Crystal, System, Functional, Remark, Result
"ZrO2:Ce (Pca2₁, Ce on 6.25% of cation sites)", "(111) film, -1% biaxial strain, one Zr30Ce2O64 SQS", r2SCAN+rVV10, not checked against measurements, lattice constant a 5.261 Å; lattice constant b 5.074 Å; lattice constant c 5.099 Å
perovskite CaTiO3, "(001) film clamped to the lattice of LaNiO3, space group P21/m, pseudocubic axes a ≤ b, single domain at 0 K and fixed strain", PBEsol, the same calculation in r2SCAN+rVV10 missed its lab check; a very soft mode makes the permittivity uncertain normal to the film; functionals disagree over twofold along one direction; its symmetry isn't settled; r2SCAN+rVV10 overestimates undoped CaTiO3's permittivity, mean static permittivity 2220; static permittivity normal to the film 5640; static permittivity along a 481; static permittivity along b 550; static permittivity along c 5620